The Mg$_{Ga}$–F$_{N}$ complex in GaN (in the q = +1 charge state) was studied in r²SCAN, where its mean QTAIM charge q(Ga) of 2 atoms 4.0 Å from the centre of the defect equals 1.61 e and its mean QTAIM charge q(N) of 2 atoms 4.0 Å from the centre of the defect equals -1.60 e.
A surface Ga atom (bonded to 3 O, and to C of the adsorbate; 1.2 Å below the adsorbate-free surface's top heavy atom) beside intact adsorbed CF2 on clean amorphous InGaZnO$_4$ (adsorbed at an areal density of 0.86/nm²) was studied in r2SCAN on r2SCAN+rVV10 geometries (remark: one small patch, and a learned potential made the glass; at best metastable, as a reacted form is lower; a bond of the surface opens), where its Bader effective charge of gallium in the ground state equals 1.67 e and its Ga Bader charge (core-hole state, incl. hole charge) equals 1.99 e.
Within r²SCAN, the H$_{i}$–Si$_{Ga}$ complex in β-Ga$_2$O$_3$ (C2/m) (net charge 0, at the Ga lattice position having 4 O atoms 1.84 to 1.87 Å away) is found to have a net Bader charge of one gallium atom located 3.2 Å from the centre of the defect of 1.99 e, a net Bader charge of one gallium atom located 3.6 Å from the centre of the defect of 1.99 e, a net Bader charge of one oxygen atom located 3.6 Å from the centre of the defect of -1.31 e, a net Bader charge of one gallium atom located 3.7 Å from the centre of the defect of 1.91 e, a net Bader charge of one gallium atom located 3.8 Å from the centre of the defect of 1.91 e and a net Bader charge of one gallium atom located 4.2 Å from the centre of the defect of 1.99 e.